DFT results

crystal; case; method; remark; result
short-circuited Pt(111)/wurtzite Al₀.₆₇Sc₀.₃₃N(0001)/Pt(111) capacitor; 8 cation planes thick, ordered alloy with zigzag chains of the rarer cation, fcc Pt strained to fit the film, single domain, with 1/3 O added for each outermost cation at its top interface; PBEsol on r2SCAN+rVV10 geometries; "not checked against measurements; an interface reacted"; "difference between the polarities in the two interfaces' mean electron barrier (polarized up minus down) -0.54 eV; energy difference between the polarities (polarized up minus down) 0.04 J/m²"
T-phase (P4mm) PbZr₀.₅Ti₀.₅O₃ (001) layer between two grounded Al (001) contacts; 16 cation planes thick, ending in (Zr,Ti)O2 below and PbO above, ordered alloy, fcc Al strained to fit the film, abrupt single-domain model; r2SCAN+rVV10; "not checked against measurements; an electrode reconstructed; carriers spilled into the film in r2SCAN+rVV10, so barriers and fields reflect a pinned band edge, not the interface"; "difference between the polarities in the two interfaces' mean electron barrier (polarized up minus down) -0.62 eV; voltage on the top electrode that makes both polarities equally stable (to first order) 0.60 V"
a shorted capacitor of polar (Pca21) HfO2 (001) between W(110) electrodes; 8 cation planes thick, bcc W strained to fit the film, abrupt single-domain model, polarization counted from cubic fluorite, with 1/2 N added for each outermost cation at its top interface; r2SCAN+rVV10; not checked against measurements; "difference between the polarities in the two interfaces' mean electron barrier (polarized up minus down) -0.28 eV; energy difference between the polarities (polarized up minus down) 0.04 J/m²; voltage on the top electrode that makes both polarities equally stable (to first order) -0.03 V"
a shorted capacitor of polar (Pca21) HfO2 (111) between Ru(0001) electrodes; 6 cation planes thick, hcp Ru strained to fit the film, abrupt single-domain model, polarization counted from cubic fluorite, with 1/2 O added and 1/2 H added for each outermost cation at its top interface; PBEsol on r2SCAN+rVV10 geometries; not checked against measurements; "difference between the polarities in the two interfaces' mean electron barrier (polarized up minus down) -0.16 eV; energy difference between the polarities (polarized up minus down) -0.24 J/m²"
a shorted capacitor of wurtzite Al0.67Sc0.33N (0001) on Pt(111) and under Nb-ended NbN(111); 8 cation planes thick, ordered alloy with zigzag chains of the rarer cation, fcc Pt and rock-salt NbN strained to fit the film, abrupt single-domain model; r2SCAN+rVV10; "not checked against measurements; the top electrode is strained by up to 5.0%; a band edge is near the Fermi level in r2SCAN+rVV10, so carriers may spill into the film"; difference between the polarities in the two interfaces' mean electron barrier (polarized up minus down) -0.82 eV